DFT results

Formula & Symmetry & System & Method & Remark & Result \\
\hline
IrCaF$_5$ & C2/c, #15 & - & DFT (r2SCAN) & - & abs(C$_Q$) for Ir 447 MHz; highest nuclear quadrupole resonance frequency of iridium 244 MHz \\
a-Ge$_{31}$Sb$_{27}$Te$_{25}$S$_{17}$ & - & - & r2SCAN with HSE06's shift & a learned potential made the glass; this method failed a lab check: Tauc gap, between like materials & calculated Tauc band gap 0.487 eV \\
NbAs(001) [I4$_1$md] deposited on Ni$_2$B(110) [I4/mcm] & - & - & r2SCAN+rVV10 & the work of separation and contact potential missed their lab checks & work of separation W$_{sep}$ 3.02 J/m^2; contact potential difference (CPD) -0.26 eV \\
Zn$_4$Au$_4$Cu & I4/mmm, #139 & - & DFT (r2SCAN) & - & abs(C$_Q$) for Au 57.0 MHz; highest nuclear quadrupole resonance frequency of gold 29.4 MHz \\
PtCo$_2$Ti$_2$ & P4/mbm, #127 & - & DFT (r2SCAN) & - & principal EFG component V$_{zz}$ at the Pt site 20.4 ×10²¹ V/m²; (V$_{xx}$ − V$_{yy}$)/V$_{zz}$ at the Pt site 0.00 \\
palladium(II) disulfate & P2$_1$/c, #14 & at 300 K & DFT (r2SCAN) & - & lattice thermal conductivity κ$_L$ in the a direction 3.0 W/mK; lattice thermal conductivity along [010] 1.9 W/mK; lattice thermal conductivity along [001] 2.2 W/mK \\
CsCl-type AgGd & Pm$\bar{3}$m, #221 & - & DFT (PBEsol) & - & current-weighted average electron MFP ⟨ℓ⟩ at 300 K 6.9 nm; absolute spin polarisation of the current 0.0 % \\
Zn$_3$P$_2$(001) [P4$_2$/nmc] on ZnGa$_2$O$_4$(100) [Fd$\bar{3}$m] & - & - & r2SCAN+rVV10 with HSE06 band edges & this method missed its lab check & VBO (Zn$_3$P$_2$ relative to ZnGa$_2$O$_4$) 2.50 eV; CBO (Zn$_3$P$_2$ relative to ZnGa$_2$O$_4$) -0.75 eV \\
PaHoSe$_4$ & C2/m, #12 & - & r2SCAN+rVV10 & 4f levels left out & formation energy E$_f$ calculated with spin–orbit coupling (SOC) -1.774 eV atom⁻¹ \\
Ga$_3$InN$_4$ & P3m1, #156 & indium-site magnesium, in equilibrium with the phases into which the crystal would decompose & r2SCAN with HSE06 band edges & further charges may be stable & midgap formation energy 0.50 eV \\
cinnabar-type HgSe & P3221 & - & r2SCAN+rVV10 & - & principal EFG component V$_{zz}$ at the Hg site -51.1 ×10²¹ V/m²; (V$_{xx}$ − V$_{yy}$)/V$_{zz}$ at the Hg site 0.10; abs(C$_Q$) for Hg 478 MHz; highest nuclear quadrupole resonance frequency of mercury 240 MHz \\
Ni6Rh2Zn & C2/m & - & r2SCAN + spin-orbit coupling & - & Rh orbital moment for magnetization along [−0.04 0 1] 0.050 μB; Rh orbital moment for magnetization along [1 0 0.38] 0.052 μB \\